{"formula": "RbCoF3", "sg": "P4/mmm", "case": "on the lattice of KCoF3", "xc": "DFT-r2SCAN", "DOS near EF (about ±0.4 eV) [states/eV per atom]": 0.695, "max. atomic spin moment ms [Bohr magnetons]": 2.728, "observed": "unstrained RbCoF3 (phase not stated): ordered moment 3 μB (for Co, 4.2 K)"}
{"formula": "VGa₁₂", "sg": "Im-3, No. 204", "xc": "DFT-PBEsol", "DOS near EF (about ±0.4 eV) [states/eV per atom]": 0.468, "spin polarization near the Fermi level [%]": -4.43, "max. atomic spin moment ms [Bohr magnetons]": 0.452}
{"formula": "SnTe2", "sg": "Pa-3", "xc": "DFT-PBEsol", "remark": "doubtful", "DOS near EF (about ±0.4 eV) [states/eV per atom]": 0.570}
{"formula": "Sn₂TiPtSe₈", "sg": "P2/m, No. 10", "case": "at 2 GPa", "xc": "rev-vdW-DF2", "DOS near EF (about ±0.4 eV) [states/eV per atom]": 0.310}
{"formula": "ordered NbMnRuAl₀.₇₅Ga₀.₂₅", "sg": "P-43m, No. 215", "xc": "DFT-PBEsol", "DOS near EF (about ±0.4 eV) [states/eV per atom]": 0.849, "spin polarization near the Fermi level [%]": -59.16, "max. atomic spin moment ms [Bohr magnetons]": 0.890}
{"formula": "AlB2-type MnB₂", "case": "strained +1.12% in shear between [1-100] and [0001]", "xc": "DFT-HSE06", "DOS near EF (about ±0.4 eV) [states/eV per atom]": 0.070}
{"formula": "TaGe2", "sg": "Pnma", "case": "on the lattice of MoGe2", "xc": "optB88-vdW", "DOS near EF (about ±0.4 eV) [states/eV per atom]": 0.468}
{"formula": "ordered TaW₀.₅Mo₀.₅Se₄", "sg": "P-6m2, No. 187", "case": "uniaxially strained by +0.8% along [11-20]", "xc": "HSE06+D3(BJ)", "DOS near EF (about ±0.4 eV) [states/eV per atom]": 0.269}
{"formula": "La4NbSe2S", "sg": "Fmmm", "xc": "vdW-DF2", "DOS near EF (about ±0.4 eV) [states/eV per atom]": 0.993}
{"formula": "InSb4Te7", "sg": "P-3m1", "xc": "HSEsol", "DOS near EF (about ±0.4 eV) [states/eV per atom]": 0.206}
{"formula": "VO2", "sg": "Cmcm", "case": "+2.25% biaxial strain in the (001) plane", "xc": "DFT-r2SCAN", "remark": "doubtful: the cells may be in different spin or electronic states, so their differences needn't come from the stated change", "DOS near EF (about ±0.4 eV) [states/eV per atom]": 0.245, "elastic strain energy [meV/atom]": 4.063, "average in-plane normal stress (+ tensile, − compressive) [GPa]": 4.666}
{"formula": "Nb₂WSi₃C₆", "sg": "P3m1, No. 156", "xc": "TASK", "DOS near EF (about ±0.4 eV) [states/eV per atom]": 0.342}
{"formula": "La4BiAs2Te", "sg": "P-1", "xc": "DFT-PBEsol", "DOS near EF (about ±0.4 eV) [states/eV per atom]": 0.326, "energy difference ΔE with respect to the P2/m ordered configuration [meV/atom]": 32.28}
{"formula": "Pt₁₂Ag₃Sn", "sg": "P4/mmm, No. 123", "case": "fixed Ni₁₂Ag₃Sn cell", "xc": "DFT-r2SCAN", "DOS near EF (about ±0.4 eV) [states/eV per atom]": 0.537}
{"formula": "AuNiCo6In4", "sg": "P3m1", "case": "on the lattice of AuAgCo6In4", "xc": "DFT-PBEsol", "DOS near EF (about ±0.4 eV) [states/eV per atom]": 1.203, "spin polarization near the Fermi level [%]": -61.15, "max. atomic spin moment ms [Bohr magnetons]": 1.828}
{"formula": "CH4Bi2O", "sg": "P-421m", "case": "at 3 GPa", "xc": "HSE06+D3(BJ)", "DOS near EF (about ±0.4 eV) [states/eV per atom]": 0.151}